We ran rev-vdW-DF2 on the reaction Al(N(CH3)2)(Cp)* → Al(N(CH3)2)* + (Cp)* on Al/Sc-terminated Al3Sc(111) (remark: this method puts whole depositions too far uphill) and found that its reaction energy with each species adsorbed separately is -0.34 eV.

We ran ωB97M-V//PBE0-D3(BJ) on the gas-phase reaction SnCl3(OPh) → SnCl3 + OPh (remark: not checked against measurements) and found that its bond dissociation enthalpy at 298 K is 229.2 kJ/mol, its Δ_rG (298 K, 1 bar) is 178 kJ/mol, its Δ_rG (500 K, 1 bar) is 140 kJ/mol and its Δ_rG (700 K, 1 bar) is 103 kJ/mol.

We ran RPBE//r2SCAN+rVV10 on the reaction Ru(acac)3* → Ru(acac)3(g) at the added Ru atom (originally bonded to 3 Ru) on adatom on Ru(0001) (1.57 nm² supercell) (remark: not checked against measurements; crowded by its periodic images; its electronic state is in doubt) and found that its energy required for desorption of the etch product is -1.65 eV.

We ran harmonic transition-state theory on r2SCAN+rVV10//rev-vdW-DF2 on the surface step H2* + Cl* → HCl* + H* over Si-terminated TaSi2(10-12) (remark: the same calculation in rev-vdW-DF2 missed its lab check on barriers) and found that its log10 k_fwd (s⁻¹ per site, unit coverages) at 200 °C is -1.6, its log10 k_fwd (s⁻¹ per site, unit coverages) at 300 °C is 0.3, its log10 k_fwd (s⁻¹ per site, unit coverages) at 400 °C is 1.7 and its log10 of the reverse reaction rate per site in s⁻¹ at unit coverages and 300 °C is 9.3.